{"compound": "MgVI3Br", "space_group": "C2/m", "method": "r2SCAN+D3(BJ)", "formation energy per atom [eV/atom]": -1.37}